First-principles data

r2SCAN+rVV10//rev-vdW-DF2 predicts that the bond scission of adsorbed CHCHO that gives C$_{2}$H$_{2}$* and O* on molybdenum (111) (remark: not checked against measurements) has a reaction energy with each species adsorbed separately of -1.38 eV.
rev-vdW-DF2//r2SCAN+rVV10 gives the reaction Ru(chd)(CO)3 → C9H7O3Ru* + H* (by C-H scission; Ru(chd)(CO)3 = tricarbonyl(1,3-cyclohexadiene)ruthenium) at a full inhibitor layer of ethanol (bound by EtOH → C2H5O* + ½ H2; 5.7 per nm²), less one molecule per cell, on clean (0001) surface of ruthenium (1.57 nm² periodic slab model) (remark: not checked against measurements; the inhibitors move aside, over an unknown barrier) an energy of the adsorbed products relative to the separated reactants of -0.19 eV.
rev-vdW-DF2 gives the reaction cyclo[CH2CHCHCHCHCHCHCH]* → cyclo[CCHCH2CHCHCHCHCH]* + H* on Cu(111) (remark: not checked against measurements) a reaction energy with each species adsorbed separately of 0.83 eV.
HSE06-D3(BJ)//r2SCAN+rVV10 predicts that the reaction O-H* + SiH2I2 → O-SiHI2* + H2 on model SiOCH: methylated a-SiO$_{2}$, 2.8 Si-CH$_{3}$ nm⁻², 1.4 OH nm⁻² (1.45 nm² periodic slab model) (remark: not checked against measurements; one patch of a glass that a learned potential made; the slab may have a lower form) has an energy of the adsorbed products relative to the separated reactants of -1.46 eV, a reaction energy from the separated reactants to the separated products of -1.40 eV and a desorption energy E$_{des}$ of the gas-phase product of 0.06 eV.